Simulation summary

Crystal & Space group & Functional & Remark & Formation energy [eV atom⁻¹] \\
\hline
Mg$_2$ZnSe$_2$Te & Cmc2$_1$ & PBEsol & - & -0.91 \\
Ta$_4$CrFe$_3$ & I4/mmm & MACE-MPA-0 (machine-learned potential) & - & -0.16 \\
Fe$_3$CoPt$_4$ & P4/mmm & N12 & doubtful: it includes the strain energy of another functional's geometry & -0.15 \\
ordered Ga$_{1.5}$Al$_{0.5}$NSb & Pm & LDA & doubtful: it includes the strain energy of another functional's geometry & -0.21 \\
Cd2SSe & Cccm & SevenNet-0 (machine-learned potential) & - & -0.49 \\
MgTiCdGa & Pmmm & HSE06 & doubtful: it includes the strain energy of another functional's geometry & -0.16 \\
Cs$_4$Au$_2$PBi & Amm2 & LDA & - & -0.52 \\
Pb$_2$HfSnO$_6$ & P4/mmm & PBEsol & - & -1.99 \\